Calculated properties

1. LiNbO3 (LN) (R3c, No. 161), LiNbO3-type structure, in shear on (11-20) along [1-100], other stresses relaxed: r2SCAN distance between the Nb-O neighbours that the load stretches most (at 0% shear strain) 2.135 Å, distance between the Nb-O neighbours that the load stretches most (at 1.4% shear strain) 2.158 Å, distance between the Nb-O neighbours that the load stretches most (at 3.5% shear strain) 2.194 Å, distance between the Nb-O neighbours that the load stretches most (at 7% shear strain) 2.261 Å, distance between the Nb-O neighbours that the load stretches most (at 10.5% shear strain) 2.342 Å, distance between the Nb-O neighbours that the load stretches most (at 14% shear strain) 2.452 Å